(CH3)3CNH2 adsorbate on Ru(0001) | r2SCAN+rVV10//rev-vdW-DF2 (remark: the same calculation in rev-vdW-DF2 missed its lab check) | adsorption energy (negative if bound): -1.65 eV | formation energy (against CH4(g), NH3(g) and H2(g)): 1.28 eV
the gas-phase oxygen transfer WOCl4 + CO → WCl4 + CO2 | ωB97M-V//ωB97X-D3(BJ) (remark: this method missed its lab check on transition metals' reaction enthalpies; strong spin-orbit coupling is left out) | reaction enthalpy at 298 K: 21.6 kJ/mol | Gibbs energy of reaction at 100 °C and 1 bar: 17.8 kJ/mol | Gibbs energy of reaction at 200 °C and 1 bar: 17.7 kJ/mol | Gibbs energy of reaction at 300 °C and 1 bar: 18.0 kJ/mol | Gibbs energy of reaction at 400 °C and 1 bar: 18.5 kJ/mol